DFT results

Q: What does r²SCAN on HSE06 geometries give for Sc on Hf's site next to Ta on Hf's site in monoclinic HfO2 (P21/c) (charge +1, spin 1/2, about C1 symmetry, nucleus: O with 3 Hf at 2.04 to 2.15 Å, 2.76 Å from the atom with the most spin)?
A: The quadrupole coupling eQVzz/h of ¹⁷O is -1.33 MHz and the net spin on the atom (in its Voronoi cell) is 0.071 electrons.